Calculated properties

| Compound | Space group | System | Theory | ε_⊥ (normal to the (0001) plane) [%] |
|---|---|---|---|---|
| Ca3BN2Br3 | R32 | +3% biaxial strain in the (0001) plane | DFT (r2SCAN) | -2.097 |
| Mn3Sn | P63/mmc | -0.8% biaxial strain in the (0001) plane | DFT (PBEsol) | 0.448 |
| BaSrPt10 | P6/mmm | +1% biaxial strain in the (0001) plane | DFT (PBE) | -0.764 |
| PbHgTe2 | R3m | +3.6% biaxial strain in the (0001) plane | r²SCAN+D3(BJ) | -3.484 |